{"compound": "Ir2Si", "space_group": "P-62m, hexagonal", "method": "r²SCAN", "enthalpy of formation [eV per atom]": -0.34}
{"compound": "AlInSc2N4", "space_group": "P4mm, tetragonal", "method": "PBEsol", "enthalpy of formation [eV per atom]": -1.25}
{"compound": "ZrAu4S4", "space_group": "I-42m, tetragonal", "method": "PBEsol", "elastic stiffness coefficient c11 [GPa]": 117.2, "elastic stiffness coefficient c12 [GPa]": 56.32, "elastic stiffness coefficient c13 [GPa]": 56.59, "elastic stiffness coefficient c33 [GPa]": 74.37, "elastic stiffness coefficient c44 [GPa]": -3.72}
{"compound": "L10 IrMn", "space_group": "P4/mmm", "system": "+2.25% uniaxial strain along [001]", "method": "HSE06", "net spin moment [μ_B/atom]": 0.07}
{"compound": "TlLi2PO4", "space_group": "I-42m, tetragonal", "system": "uniaxial ε_[100] = -1.5%, ε_⊥ = 0", "method": "PBEsol", "remark": "without LO-TO splitting", "highest Γ-point phonon frequency [1/cm]": 963}
{"compound": "Al4CuPt2", "space_group": "P4/mmm, tetragonal", "method": "MS2", "electronic density of states near the Fermi level (within about 0.2 eV) [states/eV per atom]": 0.290}
{"compound": "Sn2CdIBr5", "space_group": "Cm, monoclinic", "method": "rVV10", "remark": "doubtful: the cell and its end members may not have kept one structure", "CdSn2I6–CdSn2Br6 mixing energy (C2/m endmembers as reference) [meV per atom]": 15.97}
{"compound": "Zn3CdS2Te2", "space_group": "R3m, rhombohedral", "method": "r²SCAN", "theoretical electronic band gap [eV]": 0.27}
{"compound": "Ta2Ge", "space_group": "I4/mcm, tetragonal", "method": "PET-OMAD-S (machine-learned potential)", "Hill-averaged shear modulus G_H [GPa]": 91.80, "Young's modulus (Voigt–Reuss–Hill average) [GPa]": 238.2, "elastic stiffness coefficient c11 [GPa]": 300.9, "elastic stiffness coefficient c12 [GPa]": 160.3, "elastic stiffness coefficient c13 [GPa]": 143.2, "elastic stiffness coefficient c33 [GPa]": 274.5}
{"compound": "InBNAs", "space_group": "R3m, rhombohedral", "system": "sheared by +4.5% between the [1-100] and [0001] axes", "method": "r²SCAN", "electronic density of states near the Fermi level (within about 0.2 eV) [states/eV per atom]": 0.029, "elastic strain energy [meV per atom]": 4.356, "shear component of the stress tensor [GPa]": 2.048}
{"compound": "Li4CaP2", "space_group": "R-3m", "method": "optB88-vdW", "cell volume per atom [Å³ per atom]": 16.8}
{"compound": "Nb2TaS2Se4", "space_group": "P3m1, trigonal", "method": "PBEsol", "electronic density of states near the Fermi level (within about 0.2 eV) [states/eV per atom]": 0.605}